the tetragonal In2Te5Zn4 (001) surface (space group I4_1/amd) was studied in r²SCAN+rVV10, where its surface formation energy equals 0.3 J/m².

Within r²SCAN+rVV10, the (021) surface of Cs2CdSnTe4 (space group C2/c) (remark: perhaps lowered by a distortion) is found to have a surface formation energy of 0.3 J/m².

the orthorhombic HfN3Ti2 (105) surface (space group Immm) was studied in r2SCAN, where its surface formation energy equals 1.9 J/m².

Within r²SCAN+rVV10, the monoclinic Br5Ge2Na (20-1) surface (space group C2) is found to have a surface formation energy of 0.2 J/m².

Within r2SCAN, the tetragonal AlGa2Ru (110) surface (space group P4_2/mnm) is found to have a surface formation energy of 1.5 J/m².

the cubic AuBaO6TaTi (210) surface (space group F-43m) was studied in r2SCAN, where its surface formation energy equals 0.7 J/m².

the orthorhombic AgKSe (100) surface (space group Cmcm) was studied in r²SCAN+rVV10, where its surface formation energy equals 0.3 J/m².

Within r2SCAN, the tetragonal Ga2H2MoTi5 (301) surface (space group P4/mmm) is found to have a surface formation energy of 2.0 J/m².

Within r2SCAN, the (130) surface of Ti6SiN4 (space group Cmcm) is found to have a surface formation energy of 1.6 J/m².

The (111) surface of Cu(CO)(N2)(BF4) (space group Cm) was studied in r²SCAN+U+rVV10, where its surface formation energy equals 0.1 J/m².

Within r2SCAN, the (21-30) surface of MnZn3 (space group P63/mmc) is found to have a surface formation energy of 1.2 J/m².

the triclinic ReTi5Zr3 (1-21) surface (space group P1) was studied in r2SCAN, where its surface formation energy equals 1.9 J/m².